Formula; Symmetry; Functional; Remark; Result
NaNiSbO4; P2/c; DFT-r2SCAN; -; "volumetric mass density 5.06 g/cm3; energy relative to competing phases 48 meV atom⁻¹; E_coh 4.37 eV per atom"
cubic VTc(100) contact on cubic AgSbF6(100); -; r2SCAN+rVV10 with HSE06 band edges; this method failed a lab check: a barrier's change between two metals on one substrate; "electron Schottky barrier 0.168 eV; hole Schottky barrier 3.17 eV"